## Sc2InGaS6 (space group Cm)
SevenNet-l3i5 (machine-learned potential) results
lowest optical phonon at the zone centre (negative if imaginary): 47.47 cm⁻¹

## Ga2NP (space group P3m1)
LDA results
lowest optical phonon at the zone centre (negative if imaginary): 88.63 cm⁻¹

## PtCuAl3 (space group P3m1), -1% biaxial strain in the (0001) plane
PBE results
lowest optical phonon at the zone centre (negative if imaginary): 112.7 cm⁻¹

## Sb2Se2Te (space group R-3m), +3% biaxial strain in the (0001) plane
PBE+D3 results
lowest optical phonon at the zone centre (negative if imaginary): 45.93 cm⁻¹

## Al3TaO7 (space group C2221)
MACE-MPA-0 (machine-learned potential) results
lowest optical phonon at the zone centre (negative if imaginary): -251.8 cm⁻¹

## bismuth (space group P4/nmm), at 3 GPa
LDA results
lowest optical phonon at the zone centre (negative if imaginary): 15.54 cm⁻¹

## Al4NAsSb2 (space group R3m)
MACE-MPA-0 (machine-learned potential) results
lowest optical phonon at the zone centre (negative if imaginary): 45.23 cm⁻¹

## CdZn3O4 (space group Amm2)
MACE-MPA-0 (machine-learned potential) results
lowest optical phonon at the zone centre (negative if imaginary): 60.55 cm⁻¹